{"compound": "trichloromethane", "space_group": "Pnma", "method": "CCSD(T) on pairs of molecules (with Hartree-Fock, MP2 and D4 for the rest)", "CCSD(T) lattice energy [kJ/mol]": 48.7}
{"compound": "dimorphite (tetraarsenic trisulfide)", "method": "CCSD(T) on pairs of molecules (with Hartree-Fock, MP2 and D4 for the rest)", "CCSD(T) lattice energy [kJ/mol]": 114.2}
{"compound": "C2SF6", "space_group": "P21/m", "method": "CCSD(T) on pairs of molecules (with Hartree-Fock, MP2 and D4 for the rest)", "CCSD(T) lattice energy [kJ/mol]": 40.5}
{"compound": "elemental selenium", "space_group": "R3̄", "method": "CCSD(T) on pairs of molecules (with Hartree-Fock, MP2 and D4 for the rest)", "CCSD(T) lattice energy [kJ/mol]": 137.2}